Simulation summary

PET-MAD-S 1.6 (machine-learned potential) gives CoVO4 (Cmmm) (+2% (100) biaxial strain) a cell volume per atom of 9.3 Å³/atom.